First-principles data

Q: What does MS-B86bl give for Zr3TiN4O2 in Cm (remark: doubtful: it includes the strain energy of another functional's geometry)?
A: The energy of mixing from Ti2N2O and Zr2N2O in the C2/m structure is 6.485 meV/atom.

Q: What does MS-B86bl give for ZrTi3N4O2 in Cm (remark: doubtful: it includes the strain energy of another functional's geometry)?
A: The energy of mixing from Ti2N2O and Zr2N2O in the C2/m structure is -2.533 meV/atom.